First-principles data

r2SCAN run on Te4V3 (C2/m, #12) (remark: the magnetic order is undecided) finished: magnetic moment per atom = 1.0 Bohr magnetons per atom
HSE06+D3 run on CuIn3Se5 (P1, #1) finished: magnetic moment per atom = 0.0 Bohr magnetons per atom
r2SCAN run on zircon O4ScV finished: magnetic moment per atom = 0.0 Bohr magnetons per atom
r2SCAN run on In3Nd2Zn2 (Cmcm, #63) (remark: 4f moments left out) finished: magnetic moment per atom = 0.0 Bohr magnetons per atom